With r2SCAN+rVV10, we obtain for a C atom (in CH3; bonded to 3 H, and to Si of the surface; 1.9 Å above the adsorbate-free surface's top heavy atom) of reacted GaMe3 (split into CH3Ga (on Ni and Si) and 2 × CH3 (on Si)) on bare (010) surface of NiSi (space group Pnma, b < a and b < c) (coverage 0.89 per nm²) (remark: the thin slab distorts; the surface is metastable, as it has a lower form; other products may be lower) an interatomic distance between bonded C and H atoms of 1.09 Å and a C(adsorbate)-Si(surface) bond distance of 1.90 Å.

Calculations on a C atom (in C6H15InN; bonded to 2 H and 2 C) of reacted (3-dimethylaminopropyl)dimethylindium (split into C6H15InN (on O) and CH3 (on In)) on bare a-InGaZnO4 (coverage 0.86 per nm²) with r2SCAN+rVV10 (remark: one small patch, and a learned potential made the glass; other products may be lower) yield an interatomic distance between bonded C and H atoms of 1.09 Å, a d(C–C) of 1.53 Å and a height above the topmost non-hydrogen atom of the adsorbate-free surface of 2.6 Å.

Calculations on a C atom (bonded to 3 H and C; one of 4 alike) of gaseous isopropoxodimethylaluminium dimer ([AlMe2(OiPr)]2) (isolated molecule) with r2SCAN+rVV10 yield an interatomic distance between bonded C and H atoms of 1.09 Å and a d(C–C) of 1.52 Å.

With r2SCAN+rVV10, we obtain for a C atom (bonded to 2 H, C and Ga; one of 3 alike) of gaseous triethylgallium (GaEt3) (isolated molecule) an interatomic distance between bonded C and H atoms of 1.10 Å, a d(C–C) of 1.53 Å and an interatomic distance between bonded C and Ga atoms of 1.97 Å.

Calculations on a C atom (bonded to 3 H and C; one of 3 alike) of intact adsorbed tBuCOOH on amorphous Al2O3 surface with OH at an areal density of 7.2 nm⁻² (coverage 0.90 per nm²) with r2SCAN+rVV10 (remark: one small patch, and a learned potential made the glass; the surface is metastable, as it has a lower form) yield an interatomic distance between bonded C and H atoms of 1.09 Å, a d(C–C) of 1.54 Å and a height above the topmost non-hydrogen atom of the adsorbate-free surface of 2.3 Å.

With r2SCAN+rVV10, we obtain for a C atom (in C6H14NSi; bonded to H, N and 2 C; one of 2 alike) of reacted SiH3(NiPr2) (split into C6H14NSi (on Ru) and 3 × H (on Ru)) on bare Ru(0001) surface (coverage 0.99 per nm²) (remark: other products may be lower) an interatomic distance between bonded C and H atoms of 1.09 Å, an interatomic distance between bonded C and N atoms of 1.47 Å, a d(C–C) of 1.53 Å and a height above the topmost non-hydrogen atom of the adsorbate-free surface of 4.4 Å.

With HSE06 at r2SCAN's lattice, we obtain for the complex formed by interstitial H and a C self-interstitial in 4H-SiC (4H polytype, charge 0, Cs symmetry) a d(C–H) at the defect of 1.097 Å.

Calculations on a C atom (in CHF2; bonded to H and 2 F, and to Si of the surface) of reacted CF2 (turned into CHF2 (with H from the slab, on Si)) on Si(100)-(2×1), with one H on each dimer atom (coverage 0.85 per nm²) with r2SCAN+rVV10 (remark: other products may be lower) yield an interatomic distance between bonded C and H atoms of 1.10 Å, an interatomic distance between bonded C and F atoms of 1.38 Å, a C(adsorbate)-Si(surface) bond distance of 1.93 Å and a height above the topmost non-hydrogen atom of the adsorbate-free surface of 1.7 Å.

With r2SCAN+rVV10, we obtain for a C atom (in C7H6O; bonded to H and 2 C; one of 5 alike) of reacted benzaldehyde (inserted into a surface Si-O bond) on amorphous SiO2 surface with OH at an areal density of 4.1 nm⁻² (coverage 0.69 per nm²) (remark: one small patch, and a learned potential made the glass; the surface is metastable, as it has a lower form; other products may be lower) an interatomic distance between bonded C and H atoms of 1.08 Å, a d(C–C) of 1.39 Å and a height above the topmost non-hydrogen atom of the adsorbate-free surface of 2.5 Å.

With r2SCAN+rVV10, we obtain for a C atom (in C10H9ClHf; bonded to H, 2 C and Hf, and to Mo of the surface; one of 2 alike) of reacted HfCp2Cl2 (split into C10H9ClHf (on Mo), H (on Mo) and Cl (on Mo)) on bare Mo(110) surface (coverage 0.89 per nm²) (remark: other products may be lower) an interatomic distance between bonded C and H atoms of 1.10 Å, a lower end of the C–C bond-length range of 1.42 Å, a longest C–C bond length of 1.45 Å, an interatomic distance between bonded C and Hf atoms of 2.53 Å, a C(adsorbate)-Mo(surface) bond distance of 2.66 Å and a height above the topmost non-hydrogen atom of the adsorbate-free surface of 2.6 Å.

Calculations on a C atom (bonded to 2 H and 2 C; one of 4 alike) of gaseous (1,5-cyclooctadiene)dimethylplatinum (PtMe2(cod)) (isolated molecule) with r2SCAN+rVV10 yield an interatomic distance between bonded C and H atoms of 1.09 Å, a lower end of the C–C bond-length range of 1.51 Å and a longest C–C bond length of 1.54 Å.

Calculations on a C atom (bonded to 3 H and C) of intact adsorbed EtOH on hydroxylated monoclinic ZrO2(-111), with 4.5 bridging OH per nm² (coverage 0.75 per nm²) with r2SCAN+rVV10 (remark: a bond of the surface opens) yield an interatomic distance between bonded C and H atoms of 1.09 Å, a d(C–C) of 1.51 Å and a height above the topmost non-hydrogen atom of the adsorbate-free surface of 2.8 Å.

Calculations on a C atom (in C9H9O3Ru; bonded to 2 H, C and Ru; C-C 1.44 Å, C-Ru 2.20 Å) of the adsorbed product of the step Ru(dmbd)(CO)3 → C9H9O3Ru* + H* (Ru(dmbd)(CO)3 dissociates at a C-H bond of one of the diene's methyls; dmbd = 2,3-dimethylbutadiene) on bare Pt(111) surface (coverage 0.94 per nm²) with r2SCAN+rVV10 (remark: the program warned about the relaxation's electronic state; the product may have lower forms) yield an interatomic distance between bonded C and H atoms of 1.09 Å and a height above the topmost non-hydrogen atom of the adsorbate-free surface of 3.3 Å.

With r2SCAN+rVV10, we obtain for a C atom (bonded to 3 H and C) of intact adsorbed Si(nPr)(OMe)3 on (-111)-oriented monoclinic HfO2 after surface hydroxylation (2.3 × 10¹⁴ terminal and 2.3 × 10¹⁴ bridging OH groups/cm²) (coverage 0.76 per nm²) an interatomic distance between bonded C and H atoms of 1.09 Å, a d(C–C) of 1.52 Å and a height above the topmost non-hydrogen atom of the adsorbate-free surface of 2.7 Å.

With r2SCAN+rVV10, we obtain for a C atom (bonded to 3 H and In; one of 2 alike) of gaseous (3-dimethylaminopropyl)dimethylindium (InMe2(dmp)) (isolated molecule) an interatomic distance between bonded C and H atoms of 1.09 Å and an interatomic distance between bonded C and In atoms of 2.18 Å.

Calculations on a C atom (bonded to H, 2 C and Ru; C-C 1.41 to 1.43 Å, C-Ru 2.19 Å; one of 2 alike) of gaseous tricarbonyl(1,3-cyclohexadiene)ruthenium (Ru(chd)(CO)3) (isolated molecule) with r2SCAN+rVV10 yield an interatomic distance between bonded C and H atoms of 1.08 Å.

Calculations on a C atom (in C2H7AlN; bonded to 2 H, C and Al) of the adsorbed product of the step N-AlEt2* + NH3 → N-AlEt(NH2)* + C2H6 (earlier: AlEt3 monomer binds at N-H and loses Et as C2H6) on β-Si3N4(0001) slab terminated by 6.0 NH2 and 6.0 NH per square nanometer of surface (coverage 0.67 per nm²) with r2SCAN+rVV10 (remark: the product may have lower forms) yield an interatomic distance between bonded C and H atoms of 1.10 Å, a d(C–C) of 1.53 Å, an interatomic distance between bonded C and Al atoms of 2.01 Å and a height above the topmost non-hydrogen atom of the adsorbate-free surface of 1.9 Å.

With r2SCAN+rVV10, we obtain for a C atom (in C5H9N2, which has no bond to the surface; bonded to H, C and N; one of 2 alike) of reacted 1,3-dimethylimidazol-2-ylidene (turned into C5H9N2 (with H from the slab, with no bond to the surface)) on TiN(111) with a complete O monolayer at the would-be N positions and 1/3 ML of H bound to O (coverage 1.08 per nm²) (remark: an idealized termination; other products may be lower) an interatomic distance between bonded C and H atoms of 1.08 Å, a d(C–C) of 1.36 Å, an interatomic distance between bonded C and N atoms of 1.37 Å and a height above the topmost non-hydrogen atom of the adsorbate-free surface of 2.6 Å.

Calculations on a C atom (bonded to 3 H and C; one of 3 alike) of intact adsorbed tBuCOOH on bare Cu(111) surface (coverage 1.14 per nm²) with r2SCAN+rVV10 yield an interatomic distance between bonded C and H atoms of 1.09 Å, a d(C–C) of 1.54 Å and a height above the topmost non-hydrogen atom of the adsorbate-free surface of 3.8 Å.

Calculations on a C atom (bonded to H, N and 2 C; C-N 1.46 Å, C-C 1.52 to 1.53 Å) of gaseous N,N'-diisopropylacetamidine (HiPr-amd) (isolated molecule) with r2SCAN+rVV10 yield an interatomic distance between bonded C and H atoms of 1.09 Å.

With r2SCAN+rVV10, we obtain for a C atom (bonded to H and 2 C, and to Ru of the surface; one of 2 alike) of intact adsorbed Pt(MeCp)Me3 on clean (110)-oriented RuAl surface (coverage 1.00 per nm²) (remark: partly dissociated, with a bond stretched by over 18%; at best metastable, as a reacted form is lower) an interatomic distance between bonded C and H atoms of 1.09 Å, a lower end of the C–C bond-length range of 1.46 Å, a longest C–C bond length of 1.48 Å, a C(adsorbate)-Ru(surface) bond distance of 2.32 Å and a height above the topmost non-hydrogen atom of the adsorbate-free surface of 2.4 Å.

With r2SCAN+rVV10, we obtain for a C atom (in C10H10Hf; bonded to H, 2 C and Hf; one of 7 alike) of reacted HfCp2Me2 (split into C10H10Hf (on W) and 2 × CH3 (on W)) on bare W(110) surface (coverage 0.88 per nm²) (remark: other products may be lower) an interatomic distance between bonded C and H atoms of 1.08 Å, a lower end of the C–C bond-length range of 1.41 Å, a longest C–C bond length of 1.42 Å, an interatomic distance between bonded C and Hf atoms of 2.49 Å and a height above the topmost non-hydrogen atom of the adsorbate-free surface of 3.6 Å.

With r2SCAN+rVV10, we obtain for a C atom (bonded to 3 H and Si; one of 2 alike) of gaseous bis(dimethylamino)dimethylsilane (SiMe2(NMe2)2) (isolated molecule) an interatomic distance between bonded C and H atoms of 1.09 Å and an interatomic distance between bonded C and Si atoms of 1.87 Å.

Calculations on a C atom (in C9H17N2Zr; bonded to H, 2 C and Zr; one of 5 alike) of reacted ZrCp(NMe2)3 (split into C9H17N2Zr (on Ir) and C2H6N (on Ir)) on bare Ir(111) surface (coverage 0.98 per nm²) with r2SCAN+rVV10 (remark: other products may be lower) yield an interatomic distance between bonded C and H atoms of 1.08 Å, a d(C–C) of 1.41 Å, an interatomic distance between bonded C and Zr atoms of 2.58 Å and a height above the topmost non-hydrogen atom of the adsorbate-free surface of 4.5 Å.